A W atom (bonded to 1 N at 1.93 Å, 1 O at 2.03 Å and 6 W at 2.57 to 3.47 Å; bonded to the added N; in the electrode's outer plane that the polarization points towards) at N on O's site (in the electrode's outer plane that the polarization points towards) in a stack of orthorhombic Hf0.5Zr0.5O2 between W(001) electrodes with 6.0 more O per nm² was studied in LAK ΔSCF on r²SCAN geometries (remark: atoms' shifts narrowly missed their lab check; one small model of the interface; the stack has a lower, rebuilt form; includes a wider rearrangement of the stack; atoms move off their sites), where its ΔBE (W 4f, same atom, with defect minus without) equals -0.18 eV.
A W atom (bonded to 5 Se at 2.48 to 2.53 Å and 1 W at 3.14 Å; 2.6 Å from the defect's centre; 3.1 Å into the monolayer WSe2 from the other interface) at a Se vacancy (charge -2; 1.6 Å into the monolayer WSe2 from the interface) in a stack of a-HfO$_2$ on monolayer WSe$_2$ was studied in HSE06 ΔSCF on HSE06+D3(BJ) geometries (remark: atoms' shifts narrowly missed their lab check; one small model of the interface), where its ΔBE (W 4f, same atom, with defect minus without) equals -1.37 eV.
The C-W pair (C$_\text{O}$–W$_\text{Hf}$) in monoclinic HfO$_2$ in P2$_1$/c (charge +2, on the O site with 3 Hf at 2.04 to 2.14 Å, atom: W with 1 C at 1.88 Å and 6 O at 1.99 to 2.14 Å, part of the defect) was studied in HSE06 ΔSCF on r²SCAN geometries (remark: such values missed their lab check, which had only other elements), where its W 4f core-level shift with respect to W_Hf in the +2 charge state equals -2.39 eV.
Within HSE06 ΔSCF on HSE06+D3(BJ) geometries, a W atom (bonded to 5 S at 2.37 to 2.41 Å; 2.4 Å from the defect's centre; 3.0 Å into the monolayer WS2 from the other interface) at an S vacancy (charge -1; spin moment 1 μB; 1.5 Å into the monolayer WS2 from the interface) in a stack of amorphous HfO2 on monolayer WS2 (remark: atoms' shifts narrowly missed their lab check; one small model of the interface; the mean of any spin-split line) is found to have a ΔBE (W 4f, same atom, with defect minus without) of -0.89 eV.
Within r²SCAN ΔSCF, the C-W pair (C$_\text{O}$–W$_\text{Hf}$) in HfZrO$_4$ in Pc (polar orthorhombic phase, Hf and Zr in alternate (001) planes, charge 0, on the O site with 2 Hf at 2.04 to 2.13 Å and 1 Zr at 2.17 Å, atom: W with 1 C at 1.78 Å and 6 O at 2.03 to 2.44 Å, part of the defect) (remark: such values missed their lab check, which had only other elements) is found to have a W 4f core-level shift with respect to W_Hf in the +2 charge state of -2.90 eV, a W 4f BE shift due to initial-state effects, relative to the W-on-Hf defect at q = +2 of -2.86 eV and a core-hole screening contribution to the W 4f binding-energy shift with respect to substitutional W_Hf with charge +2 of -0.04 eV.